Calculated properties

r2SCAN predicts that monoclinic Y₃InN₄ (space group #15) has a density of 6.399 g/cm³, a mean distance to the nearest neighbour of 2.397 Å, a lattice constant a of 11.80 Å, a lattice constant b of 6.864 Å, a lattice constant c of 5.940 Å and a β of the conventional cell of 109.2 °. PBE+D4 gives a sheet of Sb₂S₃ an ionization potential of 5.62 eV. MACE-MPA-0 (machine-learned potential) gives geikielite (MgTiO₃) (space group #148) a lowest optical phonon at the zone centre (negative if imaginary) of 211.3 cm⁻¹. r2SCAN gives tetragonal YLuB₄C₄ (space group #83) a lattice constant a of 5.318 Å, a lattice constant c of 3.519 Å, a density of 5.925 g/cm³ and a mean distance to the nearest neighbour of 1.743 Å.